α-cristobalite SiO2(101) surface with 4.9 single silanol groups per nm², band of the O-H stretch of hydrogen-bonded OH bonded to Si (one mode per cell) at the reacting site before the step Hf-O-H* + Ti(OMe)4 → Hf-O-Ti(OMe)3* + MeOH (earlier: HfCl4 binds at O-H and loses Cl as HCl, then H2O replaces the grafted group's Cl with OH, releasing HCl (three times)), lateral cell size 1.6 nm²; rev-vdW-DF2 (remark: not checked against measurements); integrated IR absorption intensity per cell, polarised along the surface normal: 240 km/mol
hydroxylated monoclinic HfO2(-111) slab carrying 2.3 terminal OH groups, 2.3 bridging OH groups and 2.3 H2O molecules per square nanometer of surface, surface Hf atom (bonded to 7 O, and to F of the adsorbate; 2.4 Å below the adsorbate-free surface's top heavy atom) beside reacted XeF2 (split into Xe (with no bond to the surface) and 2 × F (on Hf)), areal coverage of 0.76 per square nanometer; r2SCAN ΔSCF on r2SCAN+rVV10 geometries (remark: its lab check passed, but had no case like this; other products may be lower; less sure for a transition metal in a compound); Hf 4f7/2 chemical shift referenced to the substrate's own Hf 4f7/2 line: 0.52 eV; Hf 4f7/2 CLS in the initial-state approximation, relative to the substrate peak: 0.43 eV; ΔBE_final(Hf 4f7/2) vs. substrate peak: 0.09 eV